Simulation summary

vanadium tungsten oxide V2W3O14 [R-3m]; r2SCAN+D4; net spin moment 0.0 μB per atom
cadmium zinc beryllium selenide Cd2ZnBeSe4 [I-4]; r2SCAN; net spin moment 0.0 μB per atom
niobium tungsten oxide Nb2W2O11 [C2/m]; HSE06; calculated energy gap 3.2 eV
osmium germanide OsGe [P213], (111) surface plane; r2SCAN (remark: may be polar); surface energy σ 1.9 J/m2
potassium tin germanide KSn2Ge3 [C2/m]; r2SCAN; mean atomic volume 27 Å^3/atom
lead uranium oxide Pb2UO5 [P2/c]; HSE06+D3; net spin moment 0.0 μB per atom
BeAl2SiO6 [P-1]; r2SCAN; K0 213 GPa
Li3PaS4 [P2/c]; HSE06; calculated energy gap 2.8 eV